β-silicon nitride (#176), germanium substitutional on nitrogen, charge +2, spin 1/2, on the N site with 3 Si at a mean 1.73 Å, about C1 symmetry, nucleus: N with 3 Si at 1.68 to 1.75 Å, 3.24 Å from the atom with the most spin / HSE06 (remark: this charge is never the stable one) / ¹⁴N A-tensor eigenvalue of smallest magnitude 3.56 MHz / ¹⁴N HFC principal value A_ii (second largest in magnitude) 3.73 MHz / A(¹⁴N) principal value (largest in magnitude) 11.0 MHz / core contribution to A_iso(¹⁴N) -2.29 MHz